Calculated properties

MnSb<sub>2</sub>(111) surface [Pa-3], thickness t = 3.7 Å; PBEsol; density of states within about 0.4 eV of the Fermi level: 0.534 states/eV per atom; spin polarisation near the Fermi level: -30.81 %; largest spin moment on one atom: 3.356 μB